When 3C-silicon carbide is calculated with SevenNet-0 (machine-learned potential), the relative total energy (P63mc phase taken as zero) is -3.00 meV atom⁻¹.